Simulation summary

| Compound | Space group | Theory | Volume [Å³ per atom] |
|---|---|---|---|
| C3 Hf1 Ni1 Sc1 | P4/nmm | r²SCAN | 10.9 |
| Br10 N3 P3 | Cm | r²SCAN+D4 | 31.4 |
| TaCo2Be | Fm-3m | r²SCAN | 11.8 |
| Fe(OH)3·H2O | Pc | r²SCAN+U+rVV10 | 7.0 |